Calculated properties

With r2SCAN, we obtain for substitutional W on an Ga site with added F near the amorphous HfO₂/amorphous InGaZnO₄ interface (d_int = 2.8 Å (in a-InGaZnO₄, from interface #1)) (remark: one site in one model; a lower state of another sort isn't counted; its depth differs with its charge; not checked against measurements) an E_b(F) referenced to F interstitial 5.0 Å inside a-InGaZnO₄, bound > 0, E_F = E_V of a-InGaZnO₄ of 0.67 eV, an E_B, positive when bound, relative to interstitial F 5.0 Å deep in amorphous InGaZnO₄, E_F at the centre of the amorphous InGaZnO₄ gap of 0.67 eV and a fluorine binding energy with respect to interstitial F 5.0 Å into amorphous InGaZnO₄ (positive = bound), Fermi level at the conduction-band minimum of amorphous InGaZnO₄ of 0.67 eV.